DFT results

Calculations on the reaction O-H* + Hf(NEtMe)4 → O-Hf(NEtMe)3* + HNEtMe (Hf(NEtMe)4 = tetrakis(ethylmethylamido)hafnium) at a full inhibitor layer of trimethoxy(propyl)silane (bound by Si(nPr)(OMe)3 + H* → SiC5H13O2* + CH4O; 2.5 per nm²), less one molecule per cell, on amorphous HfO2 with 6.7 OH per nm² (1.19 nm² cell) with r2SCAN+rVV10 (remark: not checked against measurements; crowded by its periodic images; one patch of a glass that a learned potential made) yield an E$_{a}$ from the adsorbed state of 1.30 eV.

With HSE06 on r2SCAN+rVV10 geometries, we obtain for monoclinic (P21/c) ZrO$_{2}$ with Al on 6.25% and Ge on 3.12% of cation sites and compensating vacancies on 1.56% of O sites (zero pressure, one Zr$_{29}$Al$_{2}$GeO$_{63}$ SQS) (remark: not checked against measurements; the polar phase is strongly distorted) a highest occupied electronic level measured from that of the polar Pca2_1 structure, with energies lined up at the anions of 0.09 eV and a CBM relative to the polar Pca21 phase's CBM, anion-aligned of -0.04 eV.

Calculations on ZrO$_{2}$:Sr (Pca2₁, 3.12% cation-site substitution, 1.56% of O sites vacant for charge balance) (film orientation (001), +1% biaxial strain, single quasi-random Zr$_{31}$SrO$_{63}$ supercell, lowest unconstrained path located for switching 32 formula units) with r2SCAN+rVV10 yield a volume per cation at the transition state of 34.88 Å^3 and a calculated bandgap (at the transition state) of 3.98 eV.

With B3LYP-D4/C-PCM, we obtain for the intermediate in the aqueous cleavage of the Si-P bond of SiH2(OH)-PH2 (a cluster model of phosphorus-doped silicon) by water (3 further explicit waters, in pure water, associative path; at this point: adduct) a r(Si–P_leaving) of 2.309 Å.

With transition-state theory on optB88-vdW//r2SCAN+rVV10, we obtain for the reaction O-H* + Hf(NMe2)4 → O-Hf(NMe2)3* + HNMe2 (Hf(NMe2)4 = tetrakis(dimethylamido)hafnium) at a full inhibitor layer of trimethoxy(propyl)silane (bound by Si(nPr)(OMe)3 + H* → SiC5H13O2* + CH4O; 2.0 per nm²) on amorphous WO3 with 4.1 OH per nm² (a model of tungsten's native oxide) (1.46 nm² cell, gas at 10 Pa) (remark: not checked against measurements; from a constrained structure, not a true saddle; its electronic state is in doubt; one patch of a glass that a learned potential made; with estimated vibrations) an Arrhenius activation energy referenced to the adsorbed state at 250 °C of 0.94 eV and a log10(k/s⁻¹) from the adsorbed state at 250 °C of 4.4.

With r2SCAN-D4//ωB97X-D3(BJ), we obtain for the gas-phase dissociation Zn(OH)(acac) → Zn(OH) + acac (acac: acetylacetonato) (remark: not checked against measurements) a BDE(0 K) of 4.01 eV.

Calculations on the gas-phase reaction Ru(CH3)Cp(CO)2 → Ru(CH3)(CO)2 + Cp with r2SCAN-D4//PBE0-D3(BJ) (remark: not checked against measurements) yield a ΔH_298K of reaction of 400.1 kJ mol⁻¹.

Calculations on tetragonal (P42/nmc) ZrO2 with Ce on 6.25% of the cation sites, with the dopants filling adjacent cation planes in turn, normal to the polar phase's b axis (stress-free, Zr30Ce2O64 cell) with LDA (remark: the same calculation in r2SCAN+rVV10 missed its lab check) yield a relative energy (polar Pca2_1 phase = 0) of -2.2 meV per formula unit.

With HSE06-D3(BJ)//r2SCAN+rVV10, we obtain for the reaction O-HfBr3* + H → O-HfBr2* + HBr (ligand's removal by a hydrogen atom; following O-H* + HfBr4 → O-HfBr3* + HBr; the grafted Hf is bonded to one O and one OH of the surface) on hydroxylated (101) surface of α-cristobalite SiO$_{2}$, 4.9 OH nm⁻², all single silanols (periodic surface cell, 1.63 nm²) (remark: not checked against measurements) an E$_{ads}$ before reaction (negative = bound) of -0.05 eV, an overall reaction energy, from separated reactants to separated products of 0.76 eV, a reaction energy from separated reactants to adsorbed products, before desorption of 0.34 eV and an energy needed to release the adsorbed product into the gas phase of 0.42 eV.

With r2SCAN+rVV10, we obtain for Zn-Zr co-doped wurtzite Al$_{0.75}$Sc$_{0.25}$N with 2.08% Zn and 2.08% Zr on the cation sites (zero pressure, one Al$_{34}$Sc$_{12}$ZrZnN$_{48}$ SQS) a mean Z*$_{⊥}$(Zr), perpendicular to c of 4.01 e, a mean Born effective charge of zirconium parallel to the c axis of 4.39 e, a mean Z*$_{⊥}$(N), perpendicular to c of -2.73 e and a mean Born effective charge of nitrogen parallel to the c axis of -2.88 e.

With binary-encounter-Bethe (BEB) theory on Hartree-Fock orbitals with an ωB97M-V threshold, we obtain for gaseous BClI2 (name: chlorodiiodoborane) (remark: not checked against measurements) a total electron-impact ionization cross section at 10 eV of 0.0950 Å², a total electron-impact ionization cross section at 12 eV of 1.12 Å², a total electron-impact ionization cross section at 15 eV of 3.50 Å², a total electron-impact ionization cross section at 20 eV of 7.32 Å², a total electron-impact ionization cross section at 30 eV of 11.7 Å² and a total electron-impact ionization cross section at 50 eV of 14.5 Å².

Calculations on the gas-phase dissociation YCl2(NHMe)⁻ → YCl(NHMe) + Cl⁻ with ωB97M-V//ωB97X-D3(BJ) (remark: not checked against measurements) yield a fragmentation energy at 0 K of 2.78 eV.

With HSE06, we obtain for w-Al$_{0.67}$Sc$_{0.33}$N:(Zn,O) with Zn substituting 2.08% of cations and O substituting 2.08% of anions (no applied stress, one SQS realization with cell contents Al$_{31}$Sc$_{16}$ZnN$_{47}$O, uniformly poled (one domain)) (remark: not checked against measurements) an elastic stiffness constant C$_{11}$ of 312 GPa, an elastic stiffness constant C$_{12}$ of 151 GPa, an elastic stiffness constant C$_{13}$ of 134 GPa, an elastic stiffness constant C$_{33}$ of 194 GPa and an elastic stiffness constant C$_{44}$ of 103 GPa.

Calculations on gaseous SiH2(NH2)2 (name: diaminosilane) with ωB97M-V without VV10//ωB97X-D3(BJ) (remark: not checked against measurements) yield a static electronic polarizability (α$_{xx}$ + α$_{yy}$ + α$_{zz}$)/3 of 6.88 Å^3.

Calculations on a substitutional Cl atom in diamond (C) (charge +2, spin 1/2, about C3v symmetry, nucleus: C with 4 C at 1.48 to 1.55 Å, 1.48 Å from the atom with the most spin, mean of 3 alike) with HSE06 yield a principal ¹³C hyperfine coupling constant of smallest magnitude of -19.1 MHz, a middle principal component of the carbon-13 HFC tensor (ordered by magnitude) of -20.9 MHz, a ¹³C hyperfine tensor eigenvalue with the largest absolute value of -22.7 MHz and a core-polarization correction to the ¹³C Fermi-contact hyperfine coupling of 2.67 MHz.

With harmonic transition-state theory on optB88-vdW//rev-vdW-DF2, we obtain for *CH$_{3}$NH → *CH$_{2}$NH + *H on the N/Ti-terminated TiN(100) facet (remark: the same calculation in rev-vdW-DF2 missed its lab check on barriers) a decadic logarithm of the forward rate coefficient in s⁻¹ at 200 °C of 2.6, a decadic logarithm of the forward rate coefficient in s⁻¹ at 300 °C of 4.2, a decadic logarithm of the forward rate coefficient in s⁻¹ at 400 °C of 5.4 and a log10 of the reverse reaction rate per site in s⁻¹ at unit coverages and 300 °C of 12.5.

With optB88-vdW//rev-vdW-DF2, we obtain for H atom transfer from adsorbed CH$_{3}$CH(CH$_{3}$)NCHCH$_{3}$ to the Al-terminated θ-CuAl$_{2}$(001) surface, leaving CH$_{3}$CH(CH$_{3}$)NCCH$_{3}$* (remark: the same calculation in rev-vdW-DF2 missed its lab check) an intrinsic activation energy of the surface step, from the adsorbed reactant of 1.08 eV and an apparent activation barrier, referenced to the gas-phase reactant of -1.17 eV.

With r2SCAN+rVV10, we obtain for the reaction BH3(g) → BH2* + H* (dissociative adsorption) at the two atoms of one dimer (bare Si and bare Si) on otherwise H-covered Si(001)-2×1 (2.36 nm² cell) (remark: not checked against measurements) a reaction energy ΔE, separated reactants → product of -2.30 eV.

Calculations on the loss of one H atom from adsorbed AlHCl to the Ir(111) surface, leaving AlCl* and H* with harmonic transition-state theory on r2SCAN+rVV10//rev-vdW-DF2 (remark: the same calculation in rev-vdW-DF2 missed its lab check on barriers) yield a log10 of the reverse reaction rate per site in s⁻¹ at unit coverages and 300 °C of 12.7.

With scalar-relativistic CCSD(T), we obtain for a single gas-phase pair of neutral I and Lu atoms (pair energy minus the sum of the isolated-atom energies, lowest state found) (remark: not checked against measurements) an interatomic potential at 0.4 Å of 8225.1 eV, an interatomic potential at 0.45 Å of 5654.0 eV, an interatomic potential at 0.8 Å of 737.2 eV, an interatomic potential at 0.9 Å of 456.7 eV, an interatomic potential at 1 Å of 295.6 eV and an interatomic potential at 1.1 Å of 196.1 eV.

Calculations on a free-standing 0.45 nm thick (110) film of Mo [Im-3m] (2 atomic layers, 300 K, current along [1-1-1]) with PBEsol on rescaled r2SCAN geometries (remark: not checked against measurements) yield a Sharvin conductance per unit width with E$_{F}$ shifted by -0.2 eV of 10.1 G₀/nm, a Sharvin conductance per unit width with E$_{F}$ shifted by -0.1 eV of 10.5 G₀/nm, a Sharvin conductance per unit width with E$_{F}$ shifted by +0.1 eV of 10.8 G₀/nm and a Sharvin conductance per unit width with E$_{F}$ shifted by +0.2 eV of 11.1 G₀/nm.

With B2GP-PLYP-D3(BJ)//ωB97X-D3(BJ), we obtain for the gas-phase dissociative electron attachment e⁻ + Ru(allyl)(CO) → Ru(CO)⁻ + allyl (remark: not checked against measurements; spin-contaminated) a reaction threshold energy from thermochemistry at 0 K of 1.94 eV.

With r2SCAN+rVV10//rev-vdW-DF2, we obtain for the loss of one F atom from adsorbed SiF(CH$_{3}$)$_{2}$ to the W(110) surface, leaving Si(CH$_{3}$)$_{2}$* and F* (remark: not checked against measurements) a reaction energy with each species adsorbed separately of 0.06 eV.

With r2SCAN+SOC, we obtain for Ru$_{2}$CsAs$_{2}$ [I4/mmm] (r2SCAN lattice parameters and atomic positions) a Sharvin conductance per unit area through the (001) plane of 0.128 ×10¹⁵ S/m², a Sharvin conductance per unit area through the (100) plane of 0.399 ×10¹⁵ S/m², a Sharvin conductance per unit area through the (110) plane of 0.405 ×10¹⁵ S/m², a Sharvin conductance per unit area through the (101) plane of 0.392 ×10¹⁵ S/m² and a Sharvin conductance per unit area through the (111) plane of 0.402 ×10¹⁵ S/m².